At the r2SCAN+rVV10 level, an unsupported (001) nanosheet comprising 6 cationic layers of t-HfO2 (P42/nmc) (O exchanged for NH on both surfaces at 2 per 25 Å² each, indexed to lattice parameters 3.6, 3.6 and 5.2 Å) (remark: not checked against measurements; it may have no barrier to the lower form; sensitive to the arrangement of H; only metastable) shows an absolute vacuum-level difference between the two surfaces of 0.00 eV and a Δ(E_vac − E_VBM) relative to the bare film (bulk VBM, mean of the two faces) of -1.86 eV.

At the LDA on r2SCAN+rVV10 geometries level, a substrate-free Hf0.5Zr0.5O2 film 8 cation layers thick, cut parallel to the (-101) plane of the monoclinic P21/c crystal (alternating Hf and Zr planes, 1 H2O adsorbed per 35 Å² cell on each surface) (remark: not checked against measurements; sensitive to the arrangement of H) shows an absolute vacuum-level difference between the two surfaces of 0.00 eV.

According to HSE06 on r2SCAN+rVV10 geometries, a free-standing (010) film of 6 cation layers cut from polar orthorhombic (Pca21) ZrO2 (polar axis c, with 2 NH3 taken up on each face per 27 Å² cell) (remark: not checked against measurements; sensitive to the arrangement of H) has an absolute vacuum-level difference between the two surfaces of 0.01 eV and a Δ(E_vac − E_VBM) relative to the bare film (bulk VBM, mean of the two faces) of -2.37 eV.